Calculated properties

We ran DFT (PBEsol) on YPd2AlGa2 (P-3m1) and found that its formation energy is -0.79 eV atom⁻¹.
When SrZn2Cl5F (Cm) is calculated with SevenNet-0+D3(BJ) (machine-learned potential), the formation energy is -1.84 eV atom⁻¹.